Calculated properties

Compound, Space group, Case, Functional, Remark, Density of states within about 0.4 eV of the Fermi level [states/eV per atom]
Zr2TiVN4, #160, "substitutional Ni impurity at the vanadium site, 1 in 4", DFT-r2SCAN, "doubtful: the cells may differ in a second way, such as a distortion that only some of them made, so their differences needn't come from the stated change", 0.419
BaPd2Al3, Cmcm, "Ag substituting for Pd, 1 in 8", optB88-vdW, -, 0.442
ZrIr2Pt, #123, "neutral vacancy on the Ir sublattice, 32-atom cell", DFT-PBEsol, -, 0.581
Ag7Al, #123, "substitutional Zn impurity at the Al site, 1 in 4", DFT-HSE06, doubtful, 0.263